Simulation summary

Within r²SCAN, an O vacancy near the interface of SiO2 on the polar faces of GaN (3.0 Å into the amorphous SiO2 from interface 1, the Ga face, (0001), of GaN against SiO2, total charge 0, reaction: among the atoms of Si-Si + a free H atom, a step that breaks Ga-O and forms Si-H) (remark: one path at one site in one model; a more direct path may be much lower; a doubtful saddle; no saddle lies above both ends; not checked against measurements) is found to have an Ea,rev of 0.63 eV.
the gas-phase dissociative electron attachment e⁻ + Ti(NHMe)(NMe2)3 → Ti(NMe2)3 + NHMe⁻ was studied in ωB97M-V//ωB97X-D3(BJ) (remark: not checked against measurements), where its thermodynamic energy threshold E_thr at 0 K equals 3.07 eV.
Within RPBE on rescaled r2SCAN geometries, an additional S atom in a-W2N (mean over cells, without zero-point energy) (remark: not checked against measurements; a site's energy may be too low, if the glass itself settled; the glass itself settled at a saddle, which makes this unsure; a cell of the glass isn't fully settled; the settled glass's own saddles weren't calculated, which makes the barrier unsure; a most stable site has a host atom moved to another place, and a lower one may have been missed; an unconverged hop may be higher; leaves out a cell with no converged saddle; for H in metallic glasses such barriers are mostly above the measured ones; a learned potential made the glass) is found to have an activation energy for diffusion of 3.51 eV.
Within HSE06 on r2SCAN geometries, an H atom (neighbours Ga at 1.55 Å (which has 3 O); nearest O at 2.69 and 2.71 Å) at an O vacancy holding one H (charge 0; as H on metal; the missing O was bonded to 2 In and 1 Ga; nearest metals Ga at 2.0 Å, In at 2.3 Å, In at 2.9 Å, Ga at 3.0 Å and In at 3.5 Å) in amorphous InGaZnO4 of low density (5.24 g/cm³) (remark: a learned potential made the glass; it may ionize in a larger cell; this form is never the stable one in HSE06) is found to have a local s spin magnetization inside the PAW sphere of 0.002 electrons.
Within ωB97M-V//ωB97X-D3(BJ), the gas-phase silylation Ti(CH3)2Cp2 + Si2H6 → Ti(SiH3)(CH3)Cp2 + SiH3CH3 is found to have a κ_Eck at 100 °C for the highest-lying TS of 1, a κ_Eck at 200 °C for the highest-lying TS of 1, a κ_Eck at 300 °C for the highest-lying TS of 1 and a κ_Eck at 400 °C for the highest-lying TS of 1.
the gas-phase ion-pair formation e⁻ + Co(CO)(NO)(thf) → Co(NO)(thf)⁻ (as loosely held pieces) + CO⁺ + e⁻ (thf: tetrahydrofuran) was studied in PBE0-D3(BJ)//ωB97X-D3(BJ) (remark: not checked against measurements), where its thermodynamic energy threshold E_thr at 0 K equals 15.29 eV.
Within HSE06, nickel interstitial migration in MgO (path: the lowest for long-range travel, charge +2) (remark: not checked against measurements) is found to have an E_mig of 0.29 eV.
Osmium replacing titanium (Os_Ti) in tetragonal TiSrO3 (charge +1, spin 3/2, about C1 symmetry, nucleus: Os with 6 O at 1.93 to 1.96 Å, part of the defect and with the most spin) was studied in HSE06 (remark: transition-metal guests' couplings missed their lab check; much of the isotropic part may be the PAW potential's error; the PAW potential made test molecules' isotropic parts too large; some of the distortion may be the host's own; the orbital term is left out, and may be large; the isotropic part lacks core polarization; in a test radical the isotropic part was over 25% off the all-electron value), where its A_iso(¹⁸⁹Os) equals -322 MHz.